First-principles data

We ran rMS-RPBEl on InAlGaP3 (Cm) (remark: doubtful: it includes the strain energy of another functional's geometry) and found that its formation energy is -0.2 eV per atom.
When ZnHg2BiI3 (Pm, No. 6) is calculated with DFT (LDA) (remark: doubtful: it includes the strain energy of another functional's geometry), the formation energy is -0.4 eV per atom.
We ran hybrid DFT (HSE06) on Li3NbO4 (lithium orthoniobate) (Pmn21, No. 31) and found that its formation energy is -2.5 eV per atom.
When FeCo2Al3 (P4/mmm) is calculated with PET-OMat-S (machine-learned potential), the formation energy is -0.5 eV per atom.
When Zr4N4TeSe (C2/m) is calculated with DFT (r2SCAN), the formation energy is -1.8 eV per atom.
When BaPd2Ga (P63/mmc, No. 194) is calculated with r2SCAN+SOC, the formation energy is -0.7 eV per atom.
When BaPbSrCaTe4 (P2/m, No. 10) is calculated with TM, the formation energy is -1.4 eV per atom.
When Cd6Zn6S9TeSe2 (P31m, No. 157) is calculated with MACE-MPA-0 (machine-learned potential), the formation energy is -0.7 eV per atom.
When FeRu2Ni2Cu (C2, No. 5) is calculated with PET-OMat-S (machine-learned potential) (remark: not the ground state), the formation energy is 0.2 eV per atom.
We ran SevenNet-l3i5 (machine-learned potential) on Rh5Ni (P4/mmm, No. 123) and found that its formation energy is 0.0 eV per atom.
We ran PBEsol+D3(BJ) on Rb3Na6Sb2AsO12 (I222, No. 23) (remark: doubtful: it includes the strain energy of another functional's geometry) and found that its formation energy is -1.7 eV per atom.
We ran MACE-MPA-0 (machine-learned potential) on La3NiSn (P63/mmc) and found that its formation energy is -0.5 eV per atom.
When NbV2C (Cmcm) is calculated with PET-OMAD-S (machine-learned potential), the formation energy is -0.4 eV per atom.
We ran DFT (LDA) on YWO4 (C2/c, No. 15) (remark: doubtful: it includes the strain energy of another functional's geometry) and found that its formation energy is -3.2 eV per atom.
When Co2Ir3Al5 (C2/m, No. 12) is calculated with DFT (PBEsol), the formation energy is -0.8 eV per atom.
When MgLaYAg (P4mm, No. 99) is calculated with hybrid DFT (HSE06) (remark: doubtful: it includes the strain energy of another functional's geometry), the formation energy is -0.2 eV per atom.
We ran DFT (PBEsol) on TiMoSi4 (C2/m, No. 12) and found that its formation energy is -0.4 eV per atom.
Measurements on Bi2Te2Se (R-3m) find a formation enthalpy of -112 kJ/mol. We ran PET-MAD-S 1.6 (machine-learned potential) on Bi2Te2Se (P21/m, No. 11) and found that its formation energy is -0.3 eV per atom.
We ran rev-vdW-DF2 on a nanosheet of Zr2TiSe6 (P-31m, No. 162) (1 layer) (remark: doubtful: it includes the strain energy of another functional's geometry) and found that its formation energy is -1.2 eV per atom.
We ran DFT (PBEsol) on LuAlH6 (Fm-3m, No. 225) and found that its formation energy is -0.1 eV per atom.
When SrCa4MgO6 (C2/m, No. 12) is calculated with hybrid DFT (HSE06), the formation energy is -2.9 eV per atom.
We ran BEEF-vdW on MoSi7C8 (P3m1, No. 156) and found that its formation energy is -0.1 eV per atom.
We ran DFT (r2SCAN) on Ag2Cu (P4/nmm, No. 129) and found that its formation energy is 0.1 eV per atom.
We ran DFT (r2SCAN) on NaTl3Br4 (Cmmm) and found that its formation energy is -1.3 eV per atom.